Calculated properties

Crystal	Space group	Method	Remark	Excess enthalpy over a mechanical mixture of R3̄ BiBr₃ and R3̄ BiI₃ [meV/atom]
Bi₂I₅Br	P1	HISS	doubtful: it includes the strain energy of another functional's geometry	1.710